SnGeSe4, Sb_Sn in a sheet, dopant: Sb, 16.7% by r2SCAN -> density of states N(E) averaged over approximately E_F ± 0.4 eV 0.169 states/eV per atom
AlB2N3 (No. 193), 2D sheet, layer count 1 by rVV10 -> computed lowest direct band-gap energy E_dir 3.633 eV
CsVP2S7 (C2), Sb substituting for P, 1 in 6 by HSE06 -> computed largest spacing between adjacent energy levels near the Fermi level 1.319 eV, computed E_gap (HOMO-LUMO) 1.319 eV, total spin moment per cell 4 μ_B, largest atomic spin magnetic moment 1.847 μ_B
Pd2Au3CuSn6 (No. 12) by PET-OMat-S (machine-learned potential) -> volume 22.0 Å³ per atom